Calculated properties

Calculations on orthorhombic calcium iridium silicide (Ca$_2$IrSi) [Amm2] with LAK yield a density of states within about 0.2 eV of the Fermi level of 0.445 states/eV per atom and a mean Fermi velocity of 4.432 10⁵ m/s.

Calculations on rhombohedral thorium osmium hydride (ThOsH$_6$) [R$\bar{3}$m] (+3% biaxial strain in the (10-10) plane) with r2SCAN yield a lowest optical phonon at the zone centre (negative if imaginary) of 48.74 cm⁻¹, a mean electronic relative permittivity of 8.084 and a long-wavelength refractive index (mean over directions) of 2.843.